First-principles data

According to DFT (PBE), tetragonal ordered Ba₀.₅Ca₀.₅ZrO₃ (P4/mmm) (at 10 GPa) has a lattice constant a of 4.096 Å, a lattice constant c of 8.186 Å, a density of 5.511 g/cm³, a mean distance to the nearest neighbour of 2.202 Å, a shortest distance from Zr to its first shell of neighbours of 2.002 Å and a longest distance from Zr to its first shell of neighbours of 2.090 Å.
According to DFT (PBEsol), Hf2TiC2N (P-3m1) has an energy of formation of -1.35 eV per atom.
In experiments on BiOBr (P4/nmm), the smallest direct gap is 3.0 eV (293 K, optical absorption). At the DFT-LDA level, tetragonal bismuth oxide bromide (P4/nmm) shows a theoretical smallest direct gap of 2.129 eV.
According to HSE06@PBE, trigonal Pb₂ZnI₆ (P3m1) (on the lattice of Pb2CdI6) has a theoretical smallest direct gap of 2.304 eV.
At the DFT (PBE) level, hexagonal Zr₅CoSb₃ (P6₃/mcm) shows a lattice constant a of 8.637 Å and a lattice constant c of 5.796 Å.
According to DFT-LDA, hexagonal AlBNSb (P6̄m2) (remark: doubtful) has a density of states within about 0.2 eV of the Fermi level of 0.077 states/eV per atom.
At the DFT (PBE) level, a nanosheet of W₂MoS₃Se₃ (+3% biaxial strain in its plane) shows a mean distance to the nearest neighbour of 2.475 Å, a height between the outermost atoms of 3.361 Å, a shortest distance from S to its first shell of neighbours of 2.417 Å and a longest distance from S to its first shell of neighbours of 2.452 Å.
According to GFN1-xTB (tight binding), tetragonal ordered Ga₀.₅Al₀.₅P₀.₂₅As₀.₇₅ (P4̄m2) (+0.5% biaxial strain in the (001) plane) has a volume of 22.7 Å³ per atom.
At the DFT-LDA level, rhombohedral TiNbCo₄ (R3̄m) (+2.25% shear strain between [1-100] and [0001]) shows a density of states within about 0.4 eV of the Fermi level of 1.438 states/eV per atom.
At the DFT (PBEsol) level, monoclinic Ti₂IrPdSi₄ (Pm) shows an energy of formation of -0.59 eV per atom.
According to DFT (PBEsol), rhombohedral ordered Ge₀.₄Si₀.₆ (R3m) has a theoretical band gap of 0.50 eV.
According to MACE-MPA-0 (machine-learned potential), tetragonal CoCuAl₄ (P4/mmm) has an energy of formation of -0.24 eV per atom.
At the DFT (PBE) level, InGaSb2 (P3m1) (-2% uniaxial strain along [1-100]) shows a mean transverse strain of 0.496 %.
According to HSE06@PBE, monoclinic ordered Ge₀.₈₇₅Si₀.₁₂₅ (C2/m) (-0.5% biaxial strain in the (001) plane) has a theoretical band gap of 0.70 eV.
At the DFT (PBE) level, orthorhombic Ti₂NbAl₅ (Pmm2) shows a lattice constant a of 3.911 Å, a lattice constant b of 4.039 Å, a lattice constant c of 8.187 Å, a density of 4.154 g/cm³, a mean distance to the nearest neighbour of 2.760 Å and a shortest distance from Al to its first shell of neighbours of 2.720 Å.
According to DFT (PBE), hexagonal KCa₄AsO₃ (P6̄m2) (-3% biaxial strain in the (10-10) plane) has a mean electron mass of 0.40 electron masses.
According to r2SCAN+D4, Ga4Se3S (P3m1) has a theoretical smallest direct gap of 1.535 eV.
At the DFT (PBE) level, trigonal ordered Ga₀.₅Al₀.₅As₀.₅Sb₀.₅ (P3m1) (on the lattice of GaAlPSb) shows a mean distance to the nearest neighbour of 2.494 Å and a mean distance from the As site to its 4 nearest neighbours of 2.480 Å.
At the RPBE level, tetragonal Ca₂CdNiO₆ (P4/mmm) shows a theoretical band gap of 0.00 eV.
According to DFT (PBEsol), rhombohedral Sr₂Hg₄TlIn (R3̄m) (-3.6% uniaxial strain along [0001], other dimensions held) has a density of states within about 0.2 eV of the Fermi level of 0.437 states/eV per atom, an energy relative to the unstrained cell of 7.466 meV/atom and a uniaxial stress, positive in tension of -2.810 GPa.
At the DFT (PBE) level, trigonal YInAlN₃ (P3m1) shows a hole mass (harmonic mean over directions) of 0.716 m_e.
According to PET-OMat-S (machine-learned potential), rhombohedral PbTiN₂ (R3̄m) has an elastic constant C44 of 58.26 GPa, a Poisson's ratio (Hill average) of 0.269, a longitudinal speed of sound in a polycrystal of 5.373 km/s, a transverse speed of sound in a polycrystal of 3.019 km/s and an elastic Debye temperature of 422.3 K.
According to PET-OMAD-S (machine-learned potential), orthorhombic ordered Hg₂SnS₂Te₀.₅Se₀.₅ (Amm2) has an energy of formation of -0.22 eV per atom.
At the LAK level, Sr3Si2Sb4 (C2/c) shows an energy of formation of -0.64 eV per atom.